First-principles data

When ThFeCo4 (P-6m2) is calculated with DFT (r2SCAN), the net magnetic moment μ is 1.38 μ_B/atom.
We ran DFT (r2SCAN) on Ag2IrWO6 (P-1) (remark: the magnetic order is undecided) and found that its net magnetic moment μ is 0.02 μ_B/atom.